DFT results

Q: What does MACE-MPA-0 (machine-learned potential) give for antiperovskite Mn$_3$ZnN (Pm-3m, cubic)?
A: The ω$_{max}$(Γ) of the simulation cell is 589.0 cm-1.